r2SCAN run on BaGa2Si2 (space group Cmcm), (110) surface, 11.9 Å film finished: surface energy = 0.88 J/m²
r2SCAN run on CuInSTe (space group Cc), Sb substituting for Te, 1 in 8 finished: substitution energy = 1.06 eV
r2SCAN run on Mo3B2 (space group P4/mbm, no. 127) finished: lattice constant a = 6.012 Å, lattice constant c = 3.144 Å [experiment: a = 6.002, c = 3.146 Å (D5a, tetragonal)]
EAM (force field) run on Co3PdNi2(11-20) surface (space group P-6m2, no. 187), 3.8 Å film finished: surface energy = 2.05 J/m²
r2SCAN run on AgCuSb(100) surface (space group P4/nmm, no. 129), 12.5 Å film finished: surface energy = 0.70 J/m²
r2SCAN+D3(BJ) run on WMo3ReS10 (space group Cm, no. 8) finished: density of states within about 0.4 eV of the Fermi level = 0.379 states/eV per atom
HSE12 run on Sc4Zn(101) surface (space group I4/mmm, no. 139), 12.7 Å film finished: calculated band gap = 0.00 eV
PBEsol run on MoIr2Co (space group Amm2, no. 38), neutral Ir vacancy (site 2 of 3), 32-atom cell finished: mean outward shift of the defect site's first shell of neighbours = -0.029 Å, largest shift of a host atom = 0.077 Å